Calculated properties

Formula; Case; Method; Remark; Harmonic wavenumber [cm⁻¹]
OH-terminated α-cristobalite SiO2(101) with 4.9 single Si-OH groups per nm²; band of the O-H stretch of weakly hydrogen-bonded OH bonded to Si (one mode per cell) at the reacting site after the step O-SiMe3* + Sn(NMe2)4 → O-Sn(NMe2)3* + SiMe3(NMe2) (earlier: SiMe3(NMe2) binds at O-H and loses NMe2 as HNMe2), supercell cross-section 1.6 nm²; rev-vdW-DF2; "such values missed their lab check in r2SCAN+rVV10; the product may have lower forms"; 3541